Calculations on an In atom (with a share of the trapped electrons; neighbours O at 2.09, 2.20, 2.37 and 2.59 Å; nearest metal Ga at 2.75 Å; 2.71 Å from the defect) at interstitial H (charge -1; as a hydroxyl; nearest metals Zn at 2.2 Å, In at 2.6 Å, Ga at 2.6 Å, In at 2.7 Å and In at 2.8 Å) in amorphous InGaZnO4 (cooled at 3 K/ps) with r2SCAN ΔSCF (remark: not checked against measurements; a learned potential made the glass; metals trap two of the electrons, and in HSE06 such forms are almost never as stable as charge +1; includes a lasting rearrangement of the glass; without the cell's charged background, about 0.2 eV higher per unit of positive charge) yield an In 3d binding energy relative to the average for indium in the defect-free film of -0.45 eV. Calculations on an In atom (with a share of the trapped electrons; neighbours O at 2.17, 2.18 and 2.44 Å; H at 2.10 Å; nearest metal In at 3.03 Å; 1.89 Å from the defect) at an O vacancy holding one H (charge -1; as H on metal; the missing O was bonded to 2 In and 1 Ga; nearest metals In at 1.9 Å, Ga at 2.1 Å, In at 2.3 Å, Zn at 2.7 Å and Zn at 3.2 Å) in amorphous In-Ga-Zn oxide (In:Ga:Zn = 2:1:1) with HSE06 ΔSCF on r2SCAN geometries (remark: not checked against measurements; a learned potential made the glass; it may ionize in a larger cell; metals trap two of the electrons, and in HSE06 such forms are almost never as stable as charge +1; without the cell's charged background, about 0.2 eV higher per unit of positive charge) yield an In 3d binding energy relative to the average for indium in the defect-free film of -0.47 eV.